Crystal  Symmetry  System  Functional  Remark  Result
Ta2NbN3  Pmc21  +1.5% biaxial strain in the (100) plane  GGA-PBE  -  maximum distance from N to its first-shell neighbors 2.204 Å; out-of-plane strain normal to (100) -0.641 %
ZnCuTe2  P4/mmm  -  GGA-PBEsol  -  E_f -0.06 eV per atom
ordered SrHf0.5Zr0.5O3  Pmm2  -  HSE06@PBE  -  computed lowest direct bandgap 5.751 eV
Ga3AsSb2  P3m1  +1.2% uniaxial strain along [1-100]  LDA  -  atomic volume 26.1 Å^3/atom
ordered Sc0.25Ga0.25Al0.5N  Cm  -  GGA-PBEsol  -  compression modulus 179 GPa
La2ScGaO6  P-6m2  -  GGA-PBE  -  conduction-band effective mass 0.65 m₀
CdMnGeO4  Imma  +2.4% biaxial strain in the (001) plane, other dimensions held  GGA-PBEsol  -  average nearest-neighbour interatomic distance 1.998 Å; shortest O–neighbor distance in the first coordination shell 1.879 Å; maximum distance from O to its first-shell neighbors 2.307 Å
ordered Cd0.5Zn0.5Te  P3m1  -  Stillinger-Weber (force field)  -  atomic volume 31.0 Å^3/atom
S  C2/m  -  GGA-PBE  doubtful  DOS near E_F (about ±0.2 eV) 0.393 states/eV per atom; average band velocity magnitude at E_F 4.605 10⁵ m/s
HfZrO4  P-4m2  -  PET-OMAD-S (machine-learned potential)  without LO-TO splitting  top zone-centre optical mode 639 cm⁻¹
HfSnO4  Cm  -  r²SCAN  -  atomic volume 14.3 Å^3/atom
In2AlBi3  P3m1  -  MACE-MPA-0 (machine-learned potential)  -  Hill shear modulus 11.17 GPa; Young's modulus (Voigt–Reuss–Hill average) 30.15 GPa; elastic tensor component C11 51.27 GPa; elastic tensor component C12 26.41 GPa; elastic tensor component C13 23.63 GPa; elastic tensor component C33 51.76 GPa